Computed values

Ti adatom on a free-standing 1H-MoS2 monolayer with two neighbouring V_S2 column vacancies, top and bottom S missing in each, adsorption geometry, 77-atom sheet under periodic boundary conditions
functional: r²SCAN+rVV10
highest filled level relative to the vacuum (on the atom's side): -5.59 eV
lowest empty level relative to the vacuum (on the atom's side): -4.75 eV

one rhenium atom on an unsupported, defect-free monolayer of 1T-PtS2, adsorption geometry, 48-atom sheet under periodic boundary conditions
functional: HSE06+rVV10 on r²SCAN+rVV10 geometries
highest filled level relative to the vacuum (on the atom's side): -5.96 eV
lowest empty level relative to the vacuum (on the atom's side): -4.93 eV

isolated tungsten atom on a free-standing hexagonal BN monolayer with a single nitrogen vacancy, landing site when arriving from above, periodic 71-atom sheet
functional: r²SCAN+rVV10
highest filled level relative to the vacuum (on the atom's side): -4.30 eV
lowest empty level relative to the vacuum (on the atom's side): -3.14 eV

one Ni atom on a perfect GaSe monolayer without a substrate, adsorption geometry, 64-atom sheet under periodic boundary conditions
functional: r²SCAN+rVV10
highest filled level relative to the vacuum (on the atom's side): -5.68 eV
lowest empty level relative to the vacuum (on the atom's side): -3.68 eV

one Cu adatom on free-standing monolayer 1H-MoS2 with one Mo replaced by Nb, adsorption geometry, 81-atom sheet under periodic boundary conditions
functional: r²SCAN+rVV10
highest filled level relative to the vacuum (on the atom's side): -5.86 eV
lowest empty level relative to the vacuum (on the atom's side): -4.12 eV

one Li atom on free-standing monolayer GaSe with one Se vacancy in the upper face, where it lands from above, in a periodic sheet of 63 atoms
functional: HSE06+rVV10 on r²SCAN+rVV10 geometries
highest filled level relative to the vacuum (on the atom's side): -4.73 eV
lowest empty level relative to the vacuum (on the atom's side): -3.91 eV

one W atom on free-standing pristine monolayer 1T-PtSe2, where it lands, in a periodic sheet of 48 atoms
functional: HSE06+rVV10 on r²SCAN+rVV10 geometries
highest filled level relative to the vacuum (on the atom's side): -5.47 eV
lowest empty level relative to the vacuum (on the atom's side): -4.64 eV

Fe single atom + 2 V_S (adjacent, both top layer) in free-standing 1H-WS2 monolayer, landing site when arriving from above, periodic 79-atom sheet
functional: r²SCAN+rVV10
highest filled level relative to the vacuum (on the atom's side): -4.99 eV
lowest empty level relative to the vacuum (on the atom's side): -4.40 eV

free-standing monolayer 1H-MoS2 with one S vacancy in the upper face, in a periodic sheet of 80 atoms
functional: HSE06+rVV10 on r²SCAN+rVV10 geometries
highest filled level relative to the vacuum (upper face): -6.37 eV
lowest empty level relative to the vacuum (upper face): -4.65 eV

one Cr atom on free-standing monolayer h-BN with a six-atom hole (one ring) whose 6 rim atoms each carry one H, adsorption geometry, 72-atom sheet under periodic boundary conditions
functional: r²SCAN+rVV10
highest filled level relative to the vacuum (on the atom's side): -4.08 eV
lowest empty level relative to the vacuum (on the atom's side): -1.82 eV

Ir adatom on freestanding h-BN monolayer with a B vacancy, biaxially stretched by 6%, adsorption geometry, 71-atom sheet under periodic boundary conditions
functional: r²SCAN+rVV10
highest filled level relative to the vacuum (on the atom's side): -5.26 eV
lowest empty level relative to the vacuum (on the atom's side): -3.12 eV

one V atom on free-standing monolayer 1T-HfS2 with two S vacancies, one in each face and as close as they can be, where it lands, in a periodic sheet of 46 atoms
functional: r²SCAN+rVV10
remark: the spin state depends on the k-mesh
highest filled level relative to the vacuum (on the atom's side): -4.91 eV
lowest empty level relative to the vacuum (on the atom's side): -4.76 eV